{"formula": "La2IBr2", "sg": "C2/m", "xc": "HSE06", "calculated band gap [eV]": 0.0}
{"formula": "Mg-Rh-Ir compound Mg5Rh2Ir", "sg": "I4/mmm, #139", "xc": "r²SCAN", "volume [Å³/atom]": 16}
{"formula": "TiRh5Ga4", "sg": "P4/mmm", "xc": "r²SCAN", "electrons per atom (filled shells, Ti 3d)": 2.7, "band centre from the Fermi level (filled shells, Ti 3d) [eV]": -2.50, "electrons per atom (filled shells, Rh 4d)": 8.4, "band centre from the Fermi level (filled shells, Rh 4d) [eV]": -3.16, "electrons per atom (filled shells, Ga 4s)": 1.0, "band centre from the Fermi level (filled shells, Ga 4s) [eV]": -8.18}
{"formula": "calcium iridium aluminum silicide Ca2Ir4AlSi3", "sg": "P-4m2, #115", "xc": "r²SCAN", "mean Bader charge (Ca) [e]": 1.43, "mean Bader charge (Ir) [e]": -2.01, "mean Bader charge (Al) [e]": 2.03, "mean Bader charge (Si) [e]": 1.05}